DFT results

Task: estimate the RPBE-D3//r2SCAN+rVV10 result for CoCp(CO)2 adsorbed on fluorinated monoclinic HfO2(001), with 7.6 bridging F per nm² (coverage 0.95 per nm², intact) (remark: not checked against measurements; one of several forms of this termination; the surface is metastable, as it has a lower form).
Answer: adsorption energy E_ads (negative = exothermic) -0.56 eV

Task: estimate the rev-vdW-DF2 result for Ru(C6H6)(chd) adsorbed on Ru(0001) precovered with 3.8 NH per nm² (1.59 nm² cell, chd: 1,3-cyclohexadiene) (remark: this method missed its lab check on clean surfaces).
Answer: E_ads (negative if bound) -1.14 eV and ΔE_ads relative to the clean surface (positive = weaker adsorption) 0.62 eV

Q: What does r2SCAN+rVV10 give for hexafluoroacetylacetone (enol) adsorbed on hydroxylated α-Al2O3(0001), with 15.3 bridging OH per nm² (coverage 0.73 per nm², intact) (remark: not checked against measurements; at best metastable, as a reacted form is lower in r2SCAN+rVV10)?
A: The adsorption energy E_ads (negative = exothermic) is -0.87 eV.

Q: What does rev-vdW-DF2//r2SCAN+rVV10 give for a freestanding MoS2 monolayer with adsorbed SiH3 (coverage 0.72 per nm², intact) (remark: not checked against measurements; the gap nearly closes, so it's sensitive to the cell and method)?
A: The adsorption energy E_ads (negative = exothermic) is -0.48 eV.

Q: What does r2SCAN+rVV10 give for MeCpH adsorbed on α-cristobalite SiO2(101) with 4.9 single silanols per nm² (coverage 0.61 per nm², intact) (remark: this method missed its lab check)?
A: The adsorption energy E_ads (negative = exothermic) is -0.66 eV.

Q: What does RPBE//rev-vdW-DF2 give for CO* on Ir(111) at a CO precoverage of 3.9 nm⁻² (1.03 nm² cell) (remark: the same calculation in rev-vdW-DF2 missed its lab check on clean surfaces)?
A: The E_ads (negative if bound) is -1.42 eV and the ΔE_ads relative to the clean surface (positive = weaker adsorption) is 0.38 eV.

Q: What does r2SCAN+rVV10//rev-vdW-DF2 give for CH2CHCCH(ads) on RhAl(110) with Al/Rh termination (remark: the same calculation in rev-vdW-DF2 missed its lab check)?
A: The E_ads (negative if bound) is -2.68 eV and the E_form using CH4 gas and H2 gas as references is 4.95 eV.

Task: estimate the RPA@PBEsol//r2SCAN+rVV10 result for freestanding monolayer h-BN with adsorbed TiCl4 (coverage 0.74 per nm², intact) (remark: not checked against measurements).
Answer: adsorption energy E_ads (negative = exothermic) -0.33 eV

Q: What does r2SCAN+rVV10//rev-vdW-DF2 give for cyclo[CH2CH2CH2CH2CH2CH2] adsorbed on Al-terminated γ-TiAl(110) (remark: the same calculation in rev-vdW-DF2 missed its lab check; the slab's lower magnetic state isn't used)?
A: The E_ads (negative if bound) is -0.37 eV and the E_form using CH4 gas and H2 gas as references is 3.98 eV.

Q: What does r2SCAN+rVV10 give for HfI4 on a Si(100)-(2×1) slab whose dimers each hold one OH and one H, with all OH on the same side of the row (coverage 0.85 per nm², intact) (remark: not checked against measurements)?
A: The adsorption energy E_ads (negative = exothermic) is -1.08 eV.

Task: estimate the HSE06-D3//r2SCAN+rVV10 result for SiMe3Cl adsorbed on Si0.5Ge0.5(100), with OH on each dimer's Si and H on its Ge, on alternate sides of the row (coverage 0.82 per nm², intact) (remark: not checked against measurements; one random arrangement of the alloy).
Answer: adsorption energy E_ads (negative = exothermic) -0.63 eV

Q: What does rev-vdW-DF2 give for AlHMe2 adsorbed on bare cubic TaN(100), distorted (coverage 0.65 per nm², intact) (remark: the same calculation in r2SCAN+rVV10 missed its lab check; the thin slab distorts; counts from the monomer, though the vapour can be largely dimers; the surface is metastable, as it has a lower form)?
A: The adsorption energy E_ads (negative = exothermic) is -2.50 eV.

Q: What does rev-vdW-DF2//r2SCAN+rVV10 give for NH2 adsorbate on hydroxylated hexagonal wurtzite ZnO(10-10) with surface densities of 3.0 nm⁻² terminal OH, 3.0 nm⁻² bridging OH and 3.0 nm⁻² H2O (coverage 0.75 per nm², intact) (remark: not checked against measurements)?
A: The adsorption energy E_ads (negative = exothermic) is -0.55 eV.

Q: What does r2SCAN+rVV10 give for adsorbed WF6 on clean Pnma NiSi(010), with b the shortest cell edge (coverage 0.89 per nm², intact) (remark: not checked against measurements; partly dissociated, with a bond stretched by over 18%; the thin slab distorts; the surface is metastable, as it has a lower form; at best metastable, as a reacted form is lower in r2SCAN+rVV10)?
A: The adsorption energy E_ads (negative = exothermic) is -1.29 eV.

Q: What does RPBE-D3//r2SCAN+rVV10 give for SiH2(NHtBu)2 adsorbed on hydroxylated monoclinic ZrO2(-111), with 4.5 bridging OH per nm² (coverage 0.75 per nm², intact) (remark: not checked against measurements; a bond of the surface opens)?
A: The adsorption energy E_ads (negative = exothermic) is -1.51 eV.

Task: estimate the RPBE-D3//r2SCAN+rVV10 result for MgCp2 adsorbed on bare Ge(100), with buckled dimers (p(2×2)) (coverage 0.78 per nm², intact) (remark: the same calculation in r2SCAN+rVV10 missed its lab check; partly dissociated, with a bond stretched by over 18%).
Answer: adsorption energy E_ads (negative = exothermic) -1.05 eV